Compound	Symmetry	Theory	Result
tetragonal Bi$_2$Ti$_2$O$_7$	I$\bar{4}$2d, #122	DFT (PBEsol)	net magnetic moment 0.00 μB/atom
monoclinic Na$_3$Sr$_2$Ca$_2$In$_3$O$_{10}$	C2/m, #12	DFT (r2SCAN)	formation energy -2.35 eV/atom